DFT results

1. amorphous InGaZnO4, In atom (bonded to 5 O; 2.63 Å from the defect) at an O vacancy (charge +2; the missing O was bonded to 1 In, 1 Ga and 2 Zn; nearest metals Zn at 1.9 Å, Ga at 2.4 Å, Zn at 2.5 Å, In at 2.6 Å and Ga at 3.4 Å): r2SCAN (remark: not checked against measurements; a learned potential made the glass; includes a lasting rearrangement of the glass; without the cell's charged background, about 0.2 eV higher per unit of positive charge; with the core hole its sign may differ) initial-state In 1s core-level binding energy shift relative to the In average in the defect-free film 0.70 eV, initial-state In 1s core-level shift (CLS) from the same atom's binding energy in the pristine structure 0.35 eV
2. amorphous multicomponent oxide with In, Ga and Zn cations in a mole ratio of 3:1:2, In atom (bonded to 6 O; to 5 O without the defect; 3.45 Å from the defect) at interstitial H (charge -1; as H on metal; nearest metals Zn at 1.7 Å, Zn at 1.7 Å, In at 3.0 Å, In at 3.2 Å and Ga at 3.3 Å): r2SCAN (remark: not checked against measurements; a learned potential made the glass; the structure isn't a minimum in HSE06; usually not the lowest form at this charge; includes a lasting rearrangement of the glass; without the cell's charged background, about 0.2 eV higher per unit of positive charge; with the core hole its sign may differ) initial-state In 1s core-level binding energy shift relative to the In average in the defect-free film 0.35 eV, initial-state In 1s core-level shift (CLS) from the same atom's binding energy in the pristine structure -0.11 eV